Computed values

We ran r2SCAN with HSE06 band edges on VB on Si(110) (remark: this method failed its lab check) and found that its electron barrier is 0.53 eV and its hole barrier is 0.59 eV.
We ran r2SCAN with HSE06 band edges on VNi3/InGaAs2(001) (remark: this method failed its lab check) and found that its electron barrier is -0.02 eV and its hole barrier is 0.54 eV.
We ran r2SCAN+rVV10 with HSE06 band edges on the C15 YNi2(111)/trigonal BaMg2Sb2(0001) interface (remark: this method failed a lab check: a barrier's change between two metals on one substrate) and found that its electron barrier is 0.39 eV and its hole barrier is 0.77 eV.
We ran r2SCAN with HSE06 band edges on Pt5Ga3/BAs(001) (remark: this method failed its lab check) and found that its electron barrier is 1.38 eV and its hole barrier is 0.39 eV.
When CoSn2 on 6H-SiC(000-1) is calculated with r2SCAN with HSE06 band edges (remark: this method failed its lab check), the electron barrier is 1.40 eV and the hole barrier is 1.51 eV.
We ran r2SCAN with HSE06 band edges on BaSi6/GaN(10-10) (remark: this method failed its lab check) and found that its electron barrier is 0.53 eV and its hole barrier is 2.63 eV.
When the W(110)/Sn-terminated CaSnO3(010) interface is calculated with r2SCAN+rVV10 with HSE06 band edges (remark: the interface didn't stay intact), the electron barrier is 0.55 eV.
When In/SiGe(100) is calculated with r2SCAN with HSE06 band edges, the electron barrier is 0.79 eV and the hole barrier is 0.25 eV.
We ran r2SCAN+rVV10 with HSE06 band edges on the α-Pt2Si(112)/tetragonal AlInP2(112) [zincblende (110)] interface (remark: this method failed a lab check: a barrier's change between two metals on one substrate) and found that its electron barrier is 0.99 eV and its hole barrier is 1.20 eV.
When SrVO3/AlGaN2(0001) is calculated with r2SCAN with HSE06 band edges (remark: this method failed its lab check), the electron barrier is 0.95 eV and the hole barrier is 3.24 eV.
We ran r2SCAN with HSE06 band edges on ScCo/AlGaAs2(110) (remark: this method failed its lab check) and found that its electron barrier is 0.66 eV and its hole barrier is 1.07 eV.
We ran r2SCAN+rVV10 with HSE06 band edges on the Ir(111)/Hf-terminated SrHfO3(101) interface and found that its electron barrier is 3.14 eV.
We ran r2SCAN+rVV10 with HSE06 band edges on the tetragonal TiAl3(001)/rhombohedral YOF(0001) interface (remark: this method failed a lab check: a barrier's change between two metals on one substrate) and found that its electron barrier is 1.92 eV and its hole barrier is 4.74 eV.
We ran DFT-r2SCAN on Si(111)/PtSi(110) heterointerface with Te atoms occupying Si sites (2D concentration of 1.3×10¹⁴ atoms per cm²) (remark: an idealized interface; this method failed its lab check) and found that its electron barrier is 0.33 eV and its hole barrier is 0.44 eV.
We ran r2SCAN with HSE06 band edges on ZrPd3/GaN(000-1) (remark: this method failed its lab check) and found that its electron barrier is 0.78 eV and its hole barrier is 2.37 eV.
When Pt/AlP(001) is calculated with r2SCAN with HSE06 band edges (remark: this method failed a lab check: a barrier's change between two contacts on one III–V crystal; this method failed a lab check: a barrier's change between two nitrides or other such compounds on Si or Ge), the electron barrier is 0.96 eV and the hole barrier is 1.30 eV.
We ran r2SCAN with HSE06 band edges on Er5Si3/Si(111), with segregated B (remark: this method failed its lab check; 4f levels left out) and found that its electron barrier is 0.21 eV and its hole barrier is 0.91 eV.
When Hf(0001) on KCl(001) (rock salt structure) is calculated with r2SCAN+rVV10 with HSE06 band edges, the electron barrier is 1.94 eV.
When the 1T-PdTe2(0001)/trigonal HfS2(0001) interface is calculated with r2SCAN+rVV10 with HSE06 band edges (remark: this method failed a lab check: a barrier's change between two metals on one substrate), the electron barrier is 0.30 eV and the hole barrier is 1.54 eV.
We ran r2SCAN with HSE06 band edges on Ta2AlC/c-BN(001) (remark: this method failed its lab check) and found that its electron barrier is 2.72 eV and its hole barrier is 3.07 eV.
When Er3Si5/Si(100), with segregated Cl is calculated with r2SCAN with HSE06 band edges (remark: this method failed its lab check; 4f levels left out), the electron barrier is 0.28 eV and the hole barrier is 0.84 eV.
We ran r2SCAN with HSE06 band edges on TiRh3/β-Ga2O3(100) (remark: this method failed its lab check) and found that its electron barrier is 0.39 eV and its hole barrier is 3.80 eV.
As measured, Gd on Si has a Schottky barrier for electrons of 0.37 eV (n-type Si, contact is silicide formed by reaction of the metal). We ran r2SCAN with HSE06 band edges on Gd/Si(100) (remark: 4f levels left out) and found that its electron barrier is 0.09 eV and its hole barrier is 1.03 eV.
When HfGe/InAlAs2(001) is calculated with r2SCAN with HSE06 band edges (remark: this method failed its lab check), the electron barrier is 0.51 eV and the hole barrier is 0.85 eV.